SevenNet-0 (machine-learned potential) predicts that cubic sodium monoxide in Pn-3m, No. 224 has an elastic constant C11 of 13.27 GPa, an elastic constant C12 of 33.33 GPa and an elastic constant C44 of 9.23 GPa. SevenNet-l3i5 (machine-learned potential) predicts that tetragonal ZrSc2PbO6 in I-42m, No. 121 has a formation energy of -2.8 eV/atom.